| Crystal | Space group | System | Method | Remark | Bulk modulus [GPa] |
|---|---|---|---|---|---|
| Cd2ZnHgSe2Te2 | Pc | 2 + 2 superlattice | Stillinger-Weber (force field) | - | 52 |
| bismuth scandium aluminum oxide Bi2ScAlO6 | R3, rhombohedral | 1/1 superlattice | SevenNet-0 (machine-learned potential) | - | 102 |
| HfSeS | P3m1, trigonal | 1/1 superlattice | LDA | - | 40 |
| cadmium manganese nickel oxide Cd2MnNiO4 | P3m1, trigonal | 1/1 superlattice | MACE-MPA-0 (machine-learned potential) | not the ground state | 92 |
| Co2NiPtSi4 | Pmm2 | 1 + 1 superlattice | PET-OMat-S (machine-learned potential) | - | 187 |
| BaSrPt2AsP | P3m1, trigonal | 1/1 superlattice | PET-OMat-S (machine-learned potential) | - | 74 |
| HfZrCN | P3m1 | 1 + 1 superlattice | PET-MAD-S 1.6 (machine-learned potential) | - | 222 |
| Li-Mg-Ag compound Li2MgAg | Pmma, orthorhombic | 2/2 superlattice | PBE | - | 32 |
| cesium potassium tin phosphide CsKSn2P2 | P3m1, trigonal | 1/1 superlattice | PET-OMAD-S (machine-learned potential) | - | 28 |
| Sc-Ta-Nb-Ru compound Sc2TaNbRu4 | P4/nmm, tetragonal | 2/2 superlattice | SevenNet-l3i5 (machine-learned potential) | - | 197 |
| Cs2V2I3Br3 | P-6m2, hexagonal | 1/1 superlattice | PET-OMat-S+D3(BJ) (machine-learned potential) | - | 15 |
| MnFe6Co | Amm2 | - | MEAM (force field) | - | 179 |
| Cd4TeSSe2 | P3m1, trigonal | 1/1 superlattice | PBE+D3(BJ) | - | 47 |
| Ta-W-Mo compound TaWMo4 | Cmmm, orthorhombic | 1/1 superlattice | EAM (force field) | - | 262 |
| ordered Mo0.5W0.5N | P3m1, trigonal | 2/2 superlattice | PET-OMat-S (machine-learned potential) | - | 368 |
| SnPbCSi | Pm | 2 + 2 superlattice | PET-OMAD-S (machine-learned potential) | - | 71 |